Calculated properties

Formula  Space group  System  Functional  Remark  Surface formation energy [J/m^2]
Pt₃P₃S₃Cl  Cc  (010) surface plane  DFT (r2SCAN)  -  0.99
Hf₂IrAl₃  P2₁/m  (101) surface plane  DFT (r2SCAN)  -  1.73
Cr2AlSi3  P4mm  (103) surface  DFT (r2SCAN)  -  2.08
Co₃Ga₃O₈  R3̄m  (011̄2) surface plane  DFT (r2SCAN)  -  1.43
GaSbS4  I-4  (112) surface  r2SCAN+rVV10  perhaps lowered by a distortion  0.44
silver vanadium trioxide  R3c  (101̄1) surface plane  r2SCAN+rVV10  may be polar  0.83
Ni₁₁GaGe₆O₂₄  P3̄m1  (011̄1) surface plane  DFT (r2SCAN)  -  1.25
IrO2  Pa-3  (211) surface  DFT (r2SCAN)  -  2.14
(As₂)(S₆)₂(As₄O₆)₂  R3̄m  (022̄1) surface plane  r2SCAN+rVV10  perhaps lowered by a distortion  0.10
W₆Mo  R3̄m  (112̄0) surface plane  r2SCAN+D4  -  3.76
NF3  R3c  (10-11) surface  r2SCAN+rVV10  -  0.07
GaGeSiP  R3m  (112̄3) surface plane  DFT (r2SCAN)  may be polar  1.24